First-principles data

orthorhombic PbSe [Cmcm, no. 63] was studied in hybrid DFT (HSE06), where its calculated smallest valence-to-conduction band separation at the same k-point equals 1.40 eV. In experiments on PbSe (rocksalt, Fm-3m), the smallest direct gap is 0.29 eV (300 K, direct).

Within DFT (r2SCAN), Sr2Cu2O5 [Pbam] is found to have a quasi-static Q$_{LSPR}$ (−ε$_{1}$/ε$_{2}$) at 633 nm of 0.00, a reflectivity R(λ = 633 nm) of 42 %, a visible light transmission (VLT) at 10 nm film thickness of 44 %, a reflectance contrast between polarisations at 633 nm of 14 points, a ⟨ε$_{2}$^inter⟩ (λ = 800–2500 nm) of 17.8 and a mean absorption cross section per unit volume of a small sphere in water at wavelengths from 700 to 1350 nm of 9.2 μm² per μm³.

monoclinic BrClS$_{3}$ [Pc, no. 7] was studied in r²SCAN+rVV10, where its ΔH$_{f}$ equals 0.0 eV atom⁻¹.

layered perovskite O$_{7}$Sm$_{2}$Ti$_{2}$ was studied in DFT (r2SCAN), where its piezoelectric coefficient e$_{33}$ along the direction of its maximum equals 1.89 C/m2, its maximum longitudinal piezoelectric strain coefficient equals 7.3 pC/N, its maximum longitudinal piezoelectric voltage coefficient equals 24.8 mV m/N, its maximum shear-mode piezoelectric charge coefficient equals 7.3 pC/N, its hydrostatic piezoelectric strain constant equals 6.2 pC/N and its maximum electromechanical coupling coefficient k_t² equals 4.2 %.

Within DFT (r2SCAN), Sm3CuSnS7 [P63] (remark: without LO-TO splitting) is found to have a highest Γ-point phonon frequency of 384 1/cm.

hexagonal BGa$_{3}$Nb$_{5}$ [P6$_{3}$/mcm, no. 193] was studied in a learned potential, quasi-harmonic to first order, on a structure that the potential relaxed and DFT didn't, where its α$_{L}$ (directional avg., 300 K, ML potential) equals 6.9 10⁻⁶/K, its average coefficient of linear thermal expansion between 300 and 1000 K from a machine-learned interatomic potential equals 7.4 10⁻⁶/K, its average Grüneisen parameter at 300 K from a machine-learning potential equals 1.55, its MLIP-predicted isochoric thermal pressure coefficient at 300 K equals 3.70 MPa/K, its MLIP-predicted coefficient of thermal expansion α$_{a}$ at 300 K equals 6.9 10⁻⁶/K and its α$_{b}$ (300 K, MLIP) equals 6.9 10⁻⁶/K.

orthorhombic NNbO$_{3}$Sr$_{2}$ [Imm2, no. 44] was studied in r²SCAN+rVV10, where its mean atomic volume equals 15 Å^3/atom.

orthorhombic BiSeTe$_{2}$ [Cmcm, no. 63] was studied in r²SCAN+rVV10, where its ρ$_{calc}$ equals 7.76 g/cm^3, its energy above the convex hull of competing phases equals 128 meV/atom, its cohesive energy of the solid equals 2.68 eV atom⁻¹ and its electronic DOS g(E$_{F}$) equals 0.30 per eV per atom.

shandite (Ni$_{3}$Pb$_{2}$S$_{2}$) was studied in DFT (r2SCAN), where its net magnetization equals 0.0 μB per atom.

Within DD-r²SCANH, (HF)(NF3) [P21] is found to have a smallest vertical gap relative to the band gap E$_{g}$, both from DD-r2SCANH of 0.05 eV.

hexagonal HgMo$_{3}$Se$_{6}$ [P$\bar{6}$m2, no. 187] was studied in HSE06 with spin-orbit coupling, where its E$_{g}$,dir − E$_{g}$ (HSE06+SOC) equals 0.08 eV and its HSE06 band gap reduction due to spin-orbit coupling equals 0.00 eV.

Within DFT (r2SCAN), monoclinic H$_{3}$Na$_{3}$O$_{2}$ [Cm, no. 8] is found to have a ΔH$_{f}$ of -1.1 eV atom⁻¹.

Within r²SCAN+rVV10, hexagonal Bi$_{3}$CoMg$_{2}$Ti$_{3}$ [P6$_{3}$/mcm, no. 193] is found to have a ρ$_{calc}$ of 7.96 g/cm^3, a cohesive energy of the solid of 3.53 eV atom⁻¹ and an electronic DOS g(E$_{F}$) of 0.596 per eV per atom.

tetragonal CuSeTl$_{2}$ [P4/nmm, no. 129] was studied in DFT (r2SCAN), where its ΔH$_{f}$ equals -0.2 eV atom⁻¹.

Within DFT (r2SCAN), rhombohedral Al$_{4}$LaLi$_{2}$ [R$\bar{3}$m, no. 166] is found to have a mean atomic volume of 20 Å^3/atom.

hexagonal BaInSn [P$\bar{6}$m2, no. 187] was studied in DFT (r2SCAN), where its ΔH$_{f}$ equals -0.7 eV atom⁻¹.